Simulation summary

When Hg (Fm-3m) (spin-restricted) is calculated with r²SCAN+rVV10, the enthalpy of formation is 0.01 eV per atom.